Calculated properties

[DFT (r2SCAN)] Nb3Mo2Al (P4/mmm): C33 = 289.0 GPa, C44 = 61.18 GPa, Poisson's ratio (Voigt–Reuss–Hill average) = 0.324, longitudinal acoustic velocity (polycrystalline average) = 5.982 km s⁻¹, isotropic aggregate VS = 3.050 km s⁻¹, Debye temperature from elastic wave velocities = 397.5 K
[DFT-PBEsol] MgCd3Se3Te (Amm2), on the lattice of MgZn3Se3Te (remark: doubtful: a control may not isolate what it is meant to, or may not be quite as described): electron band mass = 0.11 m_0
[PET-MAD-S 1.6 (machine-learned potential)] SnSi4C5 (P3m1) (remark: without LO-TO splitting): highest-frequency Γ mode without LO–TO splitting = 935 cm⁻¹
[DFT (r2SCAN)] ZnTlGaSe2Te2 (C2): electron band mass = 0.20 m_0
[MS-B86bl] MoRu6Co (Cmm2): calculated energy gap = 0.00 eV
[DFT-PBEsol] TaNb2W4Cu (R-3m): lowest zone-center optical phonon frequency (negative if imaginary) = 100.5 cm⁻¹
[DFT-PBEsol] calcium metagermanate wollastonite (P-1), (001) in-plane biaxial strain of +2.4%: calculated energy gap = 3.36 eV
[DFT (r2SCAN)] BaMg6Ag4 (P-6m2), +2.25% shear deformation between [11-20] and [0001]: density of states within about 0.4 eV of the Fermi energy = 0.515 states/eV per atom, energy difference ΔE with respect to the unstrained lattice = 0.465 meV per atom, shearing stress = 0.322 GPa
[rMS-RPBEl] Ga2AlN2P (P3m1), at a pressure of 20 GPa: density of states within about 0.2 eV of the Fermi energy = 0.099 states/eV per atom
[DFT (r2SCAN)] CrIn12 (Im-3) (remark: not the ground state): B0 = 44 GPa
[PET-OMat-S (machine-learned potential)] ScTiNi (P-62m) (remark: without LO-TO splitting): highest-frequency Γ mode without LO–TO splitting = 278 cm⁻¹
[SevenNet-0 (machine-learned potential)] sigma-Ta2Al (P42/mnm): atomic volume = 17.3 Å3/atom
[DFT-PBEsol] HfTa2W8 (C2/m), uniaxial [001] strain of +1.5%: atomic volume = 16.4 Å3/atom
[HSE06+D3] PdS2Br6 (P-1) (remark: doubtful: it relaxed to a cell whose proportions differ from the given one's by over 8%): calculated energy gap = 2.53 eV
[r²SCAN+rVV10] MoPt2Se6 (C2/m): density of states within about 0.2 eV of the Fermi energy = 0.228 states/eV per atom, spin polarisation of the electronic states near the Fermi level = 73.52 %, largest local magnetic moment (spin contribution) = 1.777 μB
[DFT (r2SCAN)] Mn2Co21B6 (Fm-3m), biaxially strained by +1.5% in the (001) plane, cell otherwise fixed: calculated energy gap = 0.00 eV